According to r²SCAN, TaNb2Ru8Co (space group Cm) (-1.5% biaxial strain in the (001) plane, other dimensions held) has an average nearest-neighbor distance ⟨dNN⟩ of 2.669 Å, a d_min(Ru–first shell) of 2.655 Å and a distance from Ru to its farthest first-shell neighbor of 2.767 Å.

At the r²SCAN level, ZrTaNb6 (space group Amm2) (+3.6% shear strain between [001] and [010]) shows an average nearest-neighbor distance ⟨dNN⟩ of 2.828 Å, a d_min(Nb–first shell) of 2.803 Å and a distance from Nb to its farthest first-shell neighbor of 3.573 Å.